Computed values

Ti₄V₃Mn₅ (113) (Amm2)
functional: r2SCAN meta-GGA
surface energy: 2.35 J/m2

Ca₂SnO₄ (Pbam)
functional: r2SCAN meta-GGA
computed Kane energy of the transition across the least direct gap: 0.00 eV